Relaxed structures from a DFT study of these cases:
- a Si dangling bond (backed by two C and one N) with added S near the interface of nitrided SiO2 on 4H-SiC(11-20)
- a Si dangling bond (backed by two C and one N) near the interface of nitrided SiO2 on 4H-SiC(11-20)

They can include metastable forms and reference structures, such as a clean host or a free molecule. Learned potentials proposed many of the starting structures, and made any amorphous part.

A periodic cell (C68H3N12O60SSi107, charge +3), relaxed in r2SCAN:
251
Lattice="10.6618 0 0 0 10.0772 0 0.2082 1.0451 27.3764" pbc="T T T"
Si 2.629 0.171 0.548
C 2.737 2.164 0.504
Si 1.009 2.974 0.569
Si 7.998 0.421 0.704
Si 9.91 5.446 0.703
Si 6.198 7.843 0.682
C 6.29 9.717 0.677
Si 6.278 2.893 0.751
N 0.863 4.705 0.823
Si 4.588 5.325 0.75
Si 0.929 7.864 0.766
N 0.998 9.626 0.82
N 7.862 2.186 0.874
N 6.209 4.641 0.885
N 4.622 7.07 0.892
N 10.004 7.184 0.916
C 0.039 2.169 2.024
Si 0.068 0.268 2.123
Si 8.906 2.818 2.143
C 8.927 4.703 2.138
C 7.197 7.208 2.142
C 3.61 9.694 2.1
C 8.953 9.742 2.142
Si 5.369 0.293 2.171
C 5.35 2.179 2.215
Si 3.588 2.781 2.168
C 3.575 4.676 2.194
Si 1.817 5.324 2.183
Si 7.157 5.324 2.183
C 1.872 7.194 2.221
Si 3.644 7.788 2.186
Si 8.967 7.844 2.176
Si 2.715 0.252 3.679
Si 8.065 0.284 3.713
C 2.692 2.152 3.693
C 8.065 2.185 3.725
Si 0.921 2.794 3.671
Si 6.265 2.801 3.736
C 0.928 4.68 3.726
C 6.276 4.693 3.745
Si 4.485 5.309 3.738
Si 9.81 5.321 3.719
C 9.823 7.22 3.746
Si 0.95 7.834 3.742
Si 6.293 7.834 3.714
C 0.929 9.729 3.712
C 6.279 9.726 3.709
C 4.512 7.208 3.752
C 0.048 2.167 5.234
Si 3.592 2.783 5.248
C 3.607 9.718 5.244
Si 0.058 0.274 5.257
Si 5.392 0.272 5.252
C 5.379 2.166 5.269
Si 8.93 2.796 5.265
C 3.599 4.672 5.274
C 8.935 4.682 5.269
Si 1.817 5.306 5.264
Si 7.153 5.317 5.273
C 1.835 7.202 5.277
C 7.17 7.208 5.264
Si 3.617 7.831 5.275
Si 8.946 7.836 5.278
C 8.94 9.722 5.263
Si 2.725 0.269 6.799
Si 8.056 0.274 6.807
C 2.716 2.161 6.803
C 8.05 2.166 6.814
Si 0.932 2.787 6.79
Si 6.262 2.79 6.806
C 0.941 4.673 6.811
C 6.274 4.677 6.816
Si 4.487 5.306 6.809
Si 9.82 5.31 6.807
C 4.5 7.2 6.818
C 9.833 7.201 6.814
Si 0.951 7.829 6.816
Si 6.281 7.831 6.805
C 0.943 9.715 6.809
C 6.274 9.716 6.798
C 5.385 2.161 8.345
C 10.719 2.157 8.343
Si 1.824 5.301 8.35
C 1.841 7.194 8.346
C 7.171 7.198 8.34
C 3.61 9.712 8.348
C 8.946 9.71 8.348
Si 5.394 10.347 8.345
Si 3.598 2.784 8.353
Si 8.931 2.784 8.357
C 3.612 4.671 8.353
C 8.944 4.67 8.355
Si 7.157 5.307 8.351
Si 3.621 7.826 8.365
Si 8.952 7.825 8.358
Si 0.065 10.343 8.364
C 2.722 2.155 9.905
C 8.052 2.156 9.906
Si 0.932 2.774 9.898
Si 6.264 2.785 9.887
C 0.949 4.662 9.892
C 6.283 4.671 9.893
Si 4.496 5.302 9.895
Si 9.823 5.294 9.901
C 4.514 7.196 9.903
C 9.845 7.188 9.884
Si 0.965 7.817 9.899
Si 6.297 7.824 9.892
C 0.953 9.704 9.913
C 6.284 9.709 9.873
Si 2.735 10.338 9.911
Si 8.065 10.342 9.904
C 10.719 2.145 11.439
C 5.395 2.165 11.42
C 3.634 4.674 11.434
Si 1.837 5.281 11.434
Si 7.155 5.3 11.443
C 1.861 7.186 11.412
C 7.187 7.195 11.415
Si 8.977 7.816 11.439
C 8.954 9.705 11.435
Si 5.412 10.343 11.424
Si 3.597 2.782 11.46
Si 8.927 2.763 11.467
C 8.94 4.657 11.45
Si 3.646 7.817 11.468
C 3.621 9.711 11.454
Si 10.733 10.328 11.485
C 8.039 2.14 13.041
C 2.685 2.16 13.035
Si 0.905 2.732 13.021
Si 6.263 2.783 12.988
C 0.947 4.638 12.981
C 6.284 4.673 13.015
Si 4.495 5.303 13.008
Si 9.853 5.292 12.977
C 4.566 7.186 13.03
C 9.903 7.182 12.958
Si 1.01 7.804 12.989
Si 6.335 7.813 12.994
C 6.309 9.705 12.952
Si 8.083 10.316 13.025
Si 2.722 10.354 13.018
C 0.963 9.689 13.07
N 2.031 7.116 14.234
N 10.594 2.008 14.329
N 5.243 2.147 14.258
N 3.509 4.636 14.309
N 7.344 7.145 14.277
N 9.032 9.586 14.341
Si 1.902 5.38 14.425
Si 5.365 10.463 14.393
Si 3.661 2.884 14.482
Si 7.254 5.383 14.483
Si 3.599 7.836 14.516
Si 8.95 7.824 14.463
C 3.662 9.701 14.488
Si 9.011 2.774 14.555
C 9.018 4.678 14.568
Si 10.627 10.333 14.584
H 3.165 10.06 15.401
O 6.354 10.072 15.592
O 0.942 5.165 15.735
H 8.422 2.254 15.807
O 6.451 4.926 15.799
O 9.671 7.122 15.755
O 4.149 7.33 15.948
O 3.144 2.526 15.99
Si 10.007 5.513 15.953
O 0.474 9.843 16.066
O 4.151 4.68 17.125
Si 5.736 5.043 17.235
Si 6.382 9.988 17.186
Si 3.329 3.32 17.42
O 9.594 5.1 17.455
Si 4.634 7.583 17.477
O 7.738 9.265 17.611
O 5.104 9.12 17.651
Si 0.548 9.895 17.713
O 6.421 1.4 17.753
O 5.859 6.563 17.753
O 0.454 1.376 18.079
O 1.884 3.561 18.071
O 6.411 3.983 18.238
O 1.928 9.291 18.288
O 4.219 2.488 18.494
O 10.066 9.104 18.549
O 3.472 7.277 18.553
Si 5.829 2.548 18.7
Si 0.937 2.609 18.977
Si 9.883 4.946 19.042
Si 8.524 9.234 19.017
O 10.266 3.417 19.397
Si 2.724 8.425 19.409
O 0.494 5.856 19.496
O 7.969 7.967 19.839
O 8.622 5.419 19.947
O 8.246 10.546 19.934
O 3.85 9.343 20.111
O 6.292 2.3 20.209
O 1.802 2.132 20.255
O 1.808 7.782 20.593
Si 8.457 6.792 20.811
Si 7.181 1.165 20.941
Si 0.708 6.649 20.89
O 9.93 7.233 21.368
O 6.113 10.121 21.448
Si 4.521 9.801 21.5
Si 2.321 1.812 21.723
O 3.754 1.101 21.886
O 7.445 6.598 22.045
O 8.031 1.924 22.1
O 1.096 5.619 22.136
O 1.183 0.888 22.434
O 2.5 3.201 22.605
O 4.243 8.615 22.568
O 9.64 4.057 22.716
O 6.936 4.193 22.905
Si 8.23 3.229 23.028
Si 10.77 5.061 23.277
Si 6.787 5.769 23.276
O 5.254 6.285 23.534
Si 4.9 7.862 23.829
O 6.356 8.501 24.044
Si 1.051 10.713 24.022
Si 2.415 3.217 24.2
O 10.235 6.226 24.203
O 10.171 10.795 24.431
O 1.067 4.235 24.529
O 1.825 9.403 24.515
O 8.437 2.747 24.56
O 7.649 5.932 24.657
O 1.921 1.813 24.755
O 3.639 3.778 25.043
O 8.861 8.228 24.958
O 7.559 10.489 24.981
Si 8.871 1.318 25.165
Si 9.014 6.638 25.163
O 3.996 8.168 25.153
Si 7.412 8.91 25.157
Si 2.824 9.106 25.759
S 10.77 3.659 26.021
Si 4.085 4.029 26.583
O 6.93 8.4 26.613
O 3.37 10.446 26.59
O 9.342 6.227 26.687
O 9.143 1.309 26.76
O 5.624 3.506 26.794
O 4.12 5.65 26.817
O 1.884 8.329 26.824
H 5.967 11.106 27.157

A periodic cell (C68H3N12O60SSi107, charge +1, net moment 2 μB), relaxed in r2SCAN:
251
Lattice="10.6618 0 0 0 10.0772 0 0.2082 1.0451 27.3764" pbc="T T T"
Si 2.633 0.173 0.589
C 2.733 2.144 0.554
Si 7.995 0.38 0.734
Si 0.979 2.918 0.701
Si 9.944 5.411 0.692
Si 6.205 7.82 0.707
C 6.285 9.692 0.715
Si 6.277 2.864 0.779
Si 4.595 5.296 0.779
Si 0.937 7.851 0.782
N 7.867 2.145 0.908
N 6.219 4.613 0.902
N 0.884 4.67 0.873
N 4.631 7.045 0.909
N 10.015 7.154 0.925
N 1.003 9.617 0.86
C 8.939 4.675 2.133
C 3.614 9.672 2.132
Si 0.076 0.245 2.182
Si 5.37 0.271 2.206
C 0.049 2.136 2.158
C 5.358 2.155 2.246
Si 3.594 2.762 2.208
Si 8.916 2.787 2.185
C 3.59 4.655 2.226
Si 1.831 5.298 2.223
Si 7.169 5.295 2.204
C 1.881 7.172 2.235
C 7.208 7.181 2.159
Si 3.653 7.765 2.21
Si 8.98 7.811 2.195
C 8.961 9.711 2.165
Si 2.72 0.229 3.715
Si 8.068 0.258 3.741
C 2.702 2.129 3.731
Si 0.929 2.768 3.747
Si 9.824 5.294 3.737
Si 6.301 7.808 3.737
C 6.285 9.701 3.735
C 8.066 2.16 3.756
Si 6.274 2.78 3.771
C 0.94 4.658 3.761
C 6.289 4.672 3.766
Si 4.499 5.287 3.77
C 4.52 7.187 3.772
C 9.832 7.194 3.762
Si 0.96 7.805 3.767
C 0.938 9.697 3.751
Si 0.06 0.25 5.292
Si 5.395 0.249 5.278
C 0.052 2.143 5.287
C 5.385 2.144 5.295
Si 3.603 2.763 5.285
Si 8.938 2.774 5.299
C 3.608 4.652 5.298
C 8.941 4.661 5.283
Si 1.828 5.286 5.299
Si 7.165 5.295 5.298
C 1.843 7.181 5.3
C 7.176 7.188 5.283
Si 3.623 7.808 5.297
Si 8.951 7.811 5.296
C 3.614 9.697 5.271
C 8.944 9.699 5.285
C 2.717 2.143 6.827
C 8.049 2.147 6.836
Si 0.939 2.769 6.832
Si 6.269 2.772 6.834
C 0.943 4.656 6.836
C 6.276 4.66 6.835
Si 4.495 5.288 6.836
Si 9.828 5.291 6.828
C 4.504 7.183 6.837
C 9.836 7.184 6.832
Si 0.952 7.808 6.834
Si 6.282 7.81 6.821
C 0.946 9.696 6.837
C 6.277 9.697 6.82
Si 2.723 10.327 6.821
Si 8.055 10.33 6.827
C 5.38 2.147 8.362
C 10.713 2.142 8.369
Si 3.601 2.769 8.377
Si 8.934 2.768 8.38
C 3.607 4.657 8.371
C 8.939 4.656 8.368
Si 1.827 5.288 8.373
Si 7.161 5.292 8.371
C 1.839 7.182 8.365
C 7.171 7.184 8.356
Si 3.616 7.809 8.375
Si 8.948 7.808 8.368
C 3.609 9.698 8.367
C 8.943 9.696 8.367
Si 5.388 10.33 8.357
Si 10.721 10.327 8.382
C 2.711 2.144 9.92
C 8.042 2.144 9.918
Si 0.928 2.763 9.918
Si 6.262 2.773 9.903
C 0.938 4.651 9.908
C 6.273 4.661 9.906
Si 4.495 5.29 9.91
Si 9.82 5.284 9.913
C 4.509 7.186 9.913
C 9.838 7.179 9.899
Si 0.956 7.804 9.905
Si 6.287 7.811 9.896
C 0.946 9.693 9.932
C 6.277 9.697 9.888
Si 2.723 10.326 9.919
Si 8.056 10.328 9.911
C 5.38 2.156 11.43
C 3.617 4.665 11.444
Si 1.829 5.276 11.444
C 1.848 7.182 11.425
C 7.177 7.19 11.425
Si 8.965 7.808 11.44
C 8.939 9.699 11.45
Si 5.398 10.332 11.424
C 10.702 2.137 11.451
Si 3.588 2.773 11.469
Si 8.916 2.754 11.477
C 8.923 4.649 11.456
Si 7.147 5.294 11.451
Si 3.63 7.808 11.461
C 3.609 9.704 11.464
Si 10.718 10.317 11.489
C 8.017 2.133 13.05
C 2.664 2.152 13.045
Si 0.887 2.729 13.026
Si 6.248 2.779 12.993
C 0.929 4.633 12.988
C 6.263 4.669 13.025
Si 4.478 5.298 13.011
Si 9.84 5.29 12.973
C 4.551 7.18 13.021
C 9.886 7.178 12.968
Si 0.994 7.796 12.988
Si 6.317 7.805 12.988
C 6.291 9.7 12.958
Si 2.704 10.344 13.018
Si 8.068 10.306 13.024
C 0.948 9.684 13.085
N 2.013 7.113 14.248
N 10.571 2.01 14.335
N 5.22 2.148 14.264
N 3.487 4.632 14.319
N 7.321 7.144 14.284
Si 1.878 5.378 14.427
N 9.009 9.585 14.355
Si 5.345 10.461 14.382
Si 3.639 2.879 14.481
Si 7.237 5.384 14.481
Si 3.589 7.827 14.491
Si 8.933 7.823 14.455
C 3.647 9.693 14.492
Si 8.988 2.772 14.553
C 8.994 4.674 14.555
Si 10.599 10.334 14.577
H 3.141 10.047 15.4
O 6.352 10.111 15.582
O 0.912 5.16 15.74
H 8.404 2.272 15.816
O 6.458 4.926 15.819
O 9.64 7.113 15.761
Si 9.972 5.501 15.933
O 4.195 7.309 15.902
O 3.133 2.518 15.998
O 0.449 9.886 16.081
O 4.15 4.672 17.128
Si 5.733 5.037 17.244
Si 6.394 10.004 17.166
Si 3.325 3.315 17.419
O 9.519 5.043 17.416
Si 4.634 7.583 17.434
O 5.133 9.107 17.62
O 7.776 9.32 17.577
Si 0.531 9.966 17.718
O 6.406 1.401 17.772
O 5.833 6.553 17.781
O 0.37 1.441 18.106
O 1.886 3.576 18.074
O 6.398 3.982 18.263
O 1.957 9.442 18.273
O 3.402 7.32 18.443
O 4.207 2.488 18.507
O 10.082 9.129 18.565
Si 5.816 2.545 18.719
Si 0.932 2.651 19
Si 9.856 5.009 18.998
Si 8.526 9.262 19.001
O 0.409 6.044 19.307
Si 2.737 8.492 19.336
O 10.317 3.527 19.452
O 7.887 7.999 19.778
O 8.605 5.468 19.929
O 8.259 10.568 19.932
O 3.956 9.27 20.053
O 1.818 2.123 20.241
O 6.279 2.29 20.228
O 1.773 7.899 20.497
Si 0.643 6.782 20.734
Si 8.419 6.854 20.772
Si 7.198 1.172 20.956
O 9.886 7.391 21.245
Si 4.568 9.736 21.467
O 6.154 10.101 21.46
Si 2.373 1.808 21.706
O 3.756 1.001 21.822
O 1.019 5.689 21.88
O 7.443 6.636 22.033
O 8.051 1.943 22.101
O 1.19 0.962 22.441
O 2.713 3.161 22.548
O 4.282 8.55 22.532
O 9.685 4.073 22.674
O 6.991 4.216 22.897
Si 8.298 3.259 23.018
Si 0.19 5.12 23.15
Si 6.824 5.785 23.278
O 5.28 6.268 23.558
Si 4.907 7.844 23.837
O 10.212 6.307 24.015
Si 1.048 10.839 24.036
Si 2.413 3.374 24.118
O 6.359 8.483 24.064
O 1.273 4.507 24.186
O 10.16 10.796 24.432
O 1.868 9.55 24.526
O 8.476 2.763 24.558
O 1.799 2.015 24.74
O 7.69 5.962 24.653
O 7.538 10.493 24.928
O 8.877 8.256 24.974
O 3.658 3.764 25.058
Si 9.088 6.66 25.095
O 3.979 8.195 25.134
Si 8.853 1.313 25.153
Si 7.419 8.914 25.165
Si 2.829 9.156 25.763
S 10.629 3.521 26.423
Si 4.065 4.007 26.597
O 9.489 6.22 26.603
O 6.941 8.415 26.624
O 3.378 10.479 26.612
O 9.078 1.219 26.756
O 5.609 3.479 26.831
O 4.122 5.63 26.846
O 1.881 8.362 26.811
H 5.966 11.084 27.193

A periodic cell (C68H3N12O60SSi107, net moment 1 μB), relaxed in r2SCAN:
251
Lattice="10.6618 0 0 0 10.0772 0 0.2082 1.0451 27.3764" pbc="T T T"
C 2.758 2.157 0.539
Si 2.645 0.197 0.598
Si 10.018 5.509 0.621
Si 1.053 2.962 0.669
Si 6.209 7.806 0.702
C 6.259 9.669 0.742
Si 7.961 0.335 0.77
Si 6.234 2.836 0.815
Si 4.597 5.287 0.778
Si 0.971 7.897 0.8
N 6.216 4.588 0.892
N 0.95 4.735 0.861
N 4.637 7.035 0.906
N 10.054 7.228 0.926
N 1.022 9.646 0.861
N 7.779 2.079 0.98
Si 9.244 2.911 1.363
C 8.984 4.684 1.997
C 7.226 7.161 2.143
C 3.61 9.671 2.139
Si 0.086 0.273 2.178
Si 5.357 0.255 2.23
C 0.116 2.156 2.162
Si 3.577 2.758 2.218
C 3.6 4.652 2.228
Si 1.854 5.32 2.233
Si 7.202 5.266 2.163
C 1.9 7.189 2.246
Si 3.665 7.766 2.216
Si 8.998 7.815 2.199
C 8.968 9.714 2.183
C 5.322 2.139 2.267
Si 2.712 0.225 3.722
C 2.687 2.125 3.739
C 6.313 4.658 3.743
Si 9.836 5.254 3.683
Si 6.308 7.782 3.732
C 6.279 9.668 3.74
Si 8.062 0.215 3.76
Si 0.912 2.765 3.751
Si 6.247 2.771 3.771
C 0.953 4.654 3.754
Si 4.516 5.277 3.763
C 4.529 7.173 3.771
C 9.838 7.166 3.752
Si 0.962 7.803 3.768
C 0.932 9.698 3.751
C 7.943 2.054 3.94
Si 0.059 0.239 5.296
Si 5.394 0.233 5.282
C 0.052 2.134 5.299
C 5.367 2.132 5.305
Si 3.593 2.753 5.286
Si 8.952 2.765 5.308
C 3.615 4.644 5.291
C 8.952 4.646 5.252
Si 1.834 5.279 5.293
Si 7.177 5.274 5.284
C 1.848 7.175 5.299
C 7.184 7.167 5.279
Si 3.627 7.797 5.296
Si 8.96 7.781 5.293
C 3.613 9.685 5.272
C 8.953 9.665 5.295
C 2.716 2.132 6.832
C 8.051 2.132 6.848
Si 0.943 2.756 6.835
Si 6.273 2.757 6.831
C 0.951 4.644 6.83
C 6.284 4.646 6.825
Si 4.505 5.276 6.829
Si 9.841 5.276 6.811
C 4.51 7.172 6.834
C 9.844 7.166 6.83
Si 0.956 7.796 6.832
Si 6.287 7.795 6.816
C 0.949 9.685 6.837
C 6.281 9.684 6.82
Si 2.724 10.315 6.823
Si 8.06 10.312 6.827
C 5.384 2.135 8.363
C 10.717 2.132 8.373
Si 3.608 2.758 8.373
Si 8.943 2.756 8.382
C 3.614 4.647 8.366
C 8.946 4.644 8.355
Si 1.837 5.277 8.367
Si 7.171 5.279 8.361
C 1.846 7.172 8.363
C 7.177 7.172 8.351
Si 3.621 7.798 8.37
Si 8.953 7.793 8.362
C 3.614 9.688 8.366
C 8.949 9.683 8.368
Si 5.392 10.318 8.356
Si 10.724 10.315 8.381
C 2.716 2.134 9.92
C 8.046 2.134 9.919
Si 0.937 2.753 9.913
Si 6.27 2.762 9.898
C 0.944 4.642 9.902
C 6.279 4.651 9.9
Si 4.504 5.28 9.901
Si 9.83 5.274 9.901
C 4.516 7.177 9.908
C 9.845 7.169 9.895
Si 0.961 7.793 9.899
Si 6.292 7.799 9.889
C 0.952 9.683 9.93
C 6.283 9.687 9.886
Si 2.728 10.315 9.915
Si 8.061 10.316 9.906
C 5.386 2.147 11.429
C 10.708 2.128 11.449
C 8.929 4.64 11.447
C 3.624 4.657 11.439
Si 1.838 5.267 11.435
Si 7.156 5.286 11.44
C 1.854 7.174 11.421
C 7.183 7.182 11.419
Si 8.97 7.798 11.43
C 8.945 9.69 11.448
Si 5.403 10.323 11.417
Si 8.924 2.746 11.47
Si 3.597 2.764 11.462
Si 3.635 7.799 11.453
C 3.615 9.696 11.461
Si 10.722 10.308 11.482
C 2.669 2.145 13.044
C 8.022 2.126 13.047
Si 0.894 2.722 13.017
Si 6.254 2.772 12.985
C 0.935 4.626 12.981
C 6.269 4.661 13.019
Si 4.484 5.29 13.001
Si 9.847 5.283 12.96
C 4.557 7.172 13.017
C 9.893 7.171 12.962
Si 1 7.789 12.979
Si 6.323 7.798 12.978
C 6.296 9.693 12.955
Si 2.709 10.337 13.011
Si 8.073 10.298 13.015
C 0.955 9.677 13.084
N 2.018 7.107 14.245
N 10.577 2.006 14.33
N 5.226 2.145 14.261
N 3.494 4.627 14.316
N 7.326 7.139 14.278
Si 1.883 5.372 14.417
Si 8.939 7.817 14.441
N 9.012 9.579 14.352
Si 5.35 10.458 14.374
Si 8.993 2.766 14.543
Si 3.644 2.875 14.475
C 8.999 4.669 14.545
Si 7.243 5.38 14.469
Si 3.595 7.822 14.481
C 3.654 9.687 14.487
Si 10.6 10.331 14.568
H 3.145 10.041 15.394
O 6.358 10.124 15.581
O 0.916 5.155 15.733
H 8.413 2.274 15.812
O 6.464 4.929 15.814
O 9.644 7.11 15.753
Si 9.975 5.498 15.917
O 4.197 7.316 15.903
O 3.141 2.524 16.002
O 0.438 9.9 16.085
O 4.153 4.684 17.127
Si 5.737 5.048 17.234
Si 6.401 10.026 17.162
Si 3.329 3.326 17.417
O 9.516 5.042 17.402
Si 4.644 7.597 17.428
O 5.151 9.118 17.62
O 7.793 9.367 17.581
Si 0.527 9.991 17.717
O 6.4 1.421 17.776
O 5.84 6.563 17.775
O 0.373 1.466 18.113
O 1.894 3.591 18.083
O 6.4 4 18.262
O 1.958 9.463 18.256
O 3.416 7.347 18.448
O 4.208 2.508 18.515
O 10.084 9.165 18.586
Si 5.816 2.566 18.724
Si 0.935 2.674 19.011
Si 9.856 5.035 18.982
Si 8.525 9.299 19.013
O 0.402 6.085 19.27
Si 2.741 8.525 19.324
O 10.323 3.56 19.455
O 7.869 8.03 19.766
O 8.605 5.499 19.913
O 3.947 9.326 20.038
O 8.252 10.593 19.96
O 6.283 2.324 20.234
O 1.803 2.144 20.263
O 1.773 7.929 20.479
Si 0.635 6.815 20.703
Si 8.413 6.885 20.755
Si 7.191 1.209 20.981
O 9.881 7.436 21.206
Si 4.545 9.77 21.467
O 6.129 10.147 21.474
Si 2.339 1.836 21.741
O 3.716 1.016 21.848
O 0.998 5.708 21.833
O 7.437 6.669 22.016
O 8.042 1.985 22.125
O 1.146 1.014 22.479
O 4.255 8.553 22.495
O 2.68 3.179 22.586
O 9.692 4.106 22.704
O 6.997 4.259 22.912
Si 8.302 3.298 23.052
Si 0.193 5.181 23.142
Si 6.828 5.83 23.278
O 5.279 6.302 23.552
Si 4.875 7.873 23.819
O 10.201 6.413 23.93
O 6.307 8.548 24.041
Si 0.987 10.915 24.08
Si 2.36 3.437 24.15
O 1.296 4.634 24.178
O 10.098 10.829 24.448
O 8.464 2.814 24.595
O 7.705 6.036 24.636
O 1.845 9.644 24.555
O 1.661 2.128 24.794
O 8.832 8.366 24.855
O 7.462 10.573 24.907
Si 9.098 6.785 25.026
O 3.647 3.762 25.059
O 3.938 8.229 25.103
Si 7.374 8.989 25.133
Si 8.802 1.351 25.188
Si 2.821 9.207 25.765
O 9.54 6.452 26.532
Si 4.075 4.008 26.593
O 6.941 8.452 26.596
O 3.396 10.518 26.608
S 10.376 3.738 26.712
O 9.006 1.154 26.776
O 5.609 3.464 26.834
O 4.135 5.632 26.834
O 1.898 8.4 26.819
H 5.957 11.07 27.215
